DFT results

According to PBEsol ΔSCF on r²SCAN+rVV10 geometries, a surface Zn atom (bonded to 4 O, and to O of the adsorbate; 1.4 Å below the adsorbate-free surface's top heavy atom) beside reacted acetic acid (split into C2H3O2 (on Zn) and H (on O)) on hydroxylated w-ZnO(10-10), 3.0 OH_t + 3.0 OH_b + 3.0 H₂O per nm² (0.75 nm⁻² coverage) (remark: its calibration, in a metal, may not carry over; other products may be lower) has a Zn 2p3/2 binding energy (referenced to the vacuum level of the adsorbate-free surface, calibrated to one measured line) of 1025.94 eV.